Computed values

When the gas-phase protolysis Al(C2H5)2I + HI → Al(C2H5)I2 + C2H6 is calculated with ωB97M-V//ωB97X-D3(BJ), the Eckart tunneling factor at the highest transition state (100 °C) is 1.2, the Eckart tunneling factor at the highest transition state (200 °C) is 1.1, the Eckart tunneling factor at the highest transition state (300 °C) is 1.1 and the Eckart tunneling factor at the highest transition state (400 °C) is 1.1.

When the vapor-phase conversion of Sn(CH3)4 and SiCl(CH3)3 into Sn(CH3)3Cl and Si(CH3)4 by exchange of ligands is calculated with ωB97M-V//ωB97X-D3(BJ), the Eckart tunneling factor at the highest transition state (100 °C) is 1, the Eckart tunneling factor at the highest transition state (200 °C) is 1, the Eckart tunneling factor at the highest transition state (300 °C) is 1 and the Eckart tunneling factor at the highest transition state (400 °C) is 1.

When the reaction of SiI2(CH3)2 with HI to form SiI3CH3 and CH4 in the gas phase is calculated with ωB97M-V//ωB97X-D3(BJ), the Eckart tunneling factor at the highest transition state (100 °C) is 1.1, the Eckart tunneling factor at the highest transition state (200 °C) is 1, the Eckart tunneling factor at the highest transition state (300 °C) is 1 and the Eckart tunneling factor at the highest transition state (400 °C) is 1.

We ran ωB97M-V//ωB97X-D3(BJ) on the gas-phase reaction Al(CH3CH(CH3)O)(CH3)2 + O → Al(CH3C(CH3)O)(CH3)2 + OH, an abstraction and found that its Eckart tunneling factor at the highest transition state (100 °C) is 1, its Eckart tunneling factor at the highest transition state (200 °C) is 1, its Eckart tunneling factor at the highest transition state (300 °C) is 1 and its Eckart tunneling factor at the highest transition state (400 °C) is 1.

When the gas-phase conversion of HfI4 to Hf(SiCl3)I3 via silylation by SiHCl3 with release of HI is calculated with ωB97M-V//ωB97X-D3(BJ), the Eckart tunneling factor at the highest transition state (100 °C) is 1, the Eckart tunneling factor at the highest transition state (200 °C) is 1, the Eckart tunneling factor at the highest transition state (300 °C) is 1 and the Eckart tunneling factor at the highest transition state (400 °C) is 1.

We ran ωB97M-V//ωB97X-D3(BJ) on the abstraction In(CH3)3(g) + F(g) → In(CH2)(CH3)2(g) + HF(g) and found that its Eckart tunneling factor at the highest transition state (100 °C) is 1, its Eckart tunneling factor at the highest transition state (200 °C) is 1, its Eckart tunneling factor at the highest transition state (300 °C) is 1 and its Eckart tunneling factor at the highest transition state (400 °C) is 1.

We ran ωB97M-V//ωB97X-D3(BJ) on the gas-phase protolysis RuCl4 + (CH3)3CNH2 → Ru((CH3)3CNH)Cl3 + HCl and found that its Eckart tunneling factor at the highest transition state (100 °C) is 1.1, its Eckart tunneling factor at the highest transition state (200 °C) is 1.1, its Eckart tunneling factor at the highest transition state (300 °C) is 1.1 and its Eckart tunneling factor at the highest transition state (400 °C) is 1.

When the reaction of SiHClF2 with HF to form SiHF3 and HCl in the gas phase is calculated with ωB97M-V//ωB97X-D3(BJ), the Eckart tunneling factor at the highest transition state (100 °C) is 1.1, the Eckart tunneling factor at the highest transition state (200 °C) is 1, the Eckart tunneling factor at the highest transition state (300 °C) is 1 and the Eckart tunneling factor at the highest transition state (400 °C) is 1.